Calculated properties

* orthorhombic Mg₃CdO₄ [Pmmm]: HSE06 computed smallest direct gap 4.374 eV
* trigonal GaAl₂PAs₂ [P3m1], (0001) in-plane biaxial strain of +2.4%, no out-of-plane cell relaxation: r²SCAN computed smallest direct gap 1.524 eV
* rhombohedral MgHgZn₂Se₄ [R3m]: HSE06 computed smallest direct gap 1.319 eV
* tetragonal CuCd₂GaSe₄ [I4̄2m]: evGW0@r2SCAN computed smallest direct gap 0.808 eV
* 2H delafossite AgAlO₂, (112̄0) in-plane biaxial strain of +1.5%, no out-of-plane cell relaxation: M06-2X computed smallest direct gap 7.364 eV
* monoclinic Rb₂HgBr₃Cl [Cm]: RS-DDH computed smallest direct gap 4.739 eV
* tetragonal Ga₄SnSb₂S [I4̄2m]: r2SCAN0 computed smallest direct gap 1.445 eV
* tetragonal PGaO₂S [P4mm]: WC computed smallest direct gap 1.529 eV
* BeZn4SSe4 [R3m]: HSE06 computed smallest direct gap 2.716 eV
* triclinic Ga₂SnSi₃O₁₁ [P1]: optB88-vdW computed smallest direct gap 2.648 eV
* tetragonal Ba₂Lu₂O₅ [P4/mmm], under 8 GPa: r2SCAN+SOC computed smallest direct gap 2.553 eV
* tetragonal Ga₂AlSb₃ [I4̄m2]: r2SCAN0 computed smallest direct gap 1.762 eV
* trigonal In₂Ga₂S₃Se [P3m1]: r2SCAN50 computed smallest direct gap 4.308 eV
* trigonal GaAl₅PAs₅ [P3m1], biaxial ε∥ = +1.2%, (0001) plane: HSE06 computed smallest direct gap 1.977 eV
* Al2AsSb [Pmn21], on the lattice of Ga2AsSb: r²SCAN computed smallest direct gap 1.196 eV
* C2CdN2S2 [P21/c]: HSE12s computed smallest direct gap 4.268 eV
* AlVO4 [Fd-3m]: DD-RSH-CAM computed smallest direct gap 6.142 eV
* LaYMo2N6 [Amm2], -2.25% biaxial strain in the (010) plane, other dimensions held: mBEEF computed smallest direct gap 1.123 eV
* orthorhombic GaAlAsSb [Pmc2₁], (100) in-plane biaxial strain of +1%, no out-of-plane cell relaxation: PBEsol (remark: doubtful: the gap is so narrow that the bands may be crossed or inverted) computed smallest direct gap 0.075 eV
* monoclinic ScInAl₂N₄ [C2/m], biaxial ε∥ = +1.6%, (100) plane: DD-PBE0 computed smallest direct gap 3.146 eV
* trigonal Rb₆OPo₂ [P3̄m1]: HSE06 computed smallest direct gap 1.976 eV
* 27R-SiC, -1% axial strain in the [0001] direction: DD-r2SCANH computed smallest direct gap 4.578 eV; vs expt.: unstrained SiC (3C, F-43m): smallest direct gap = 6.0 eV (298 K)
* tetragonal GaAl₄As₄Bi [I4̄m2]: HSE06 computed smallest direct gap 1.218 eV
* InAl3Sb4 [R3m]: SCAN+rVV10 computed smallest direct gap 1.021 eV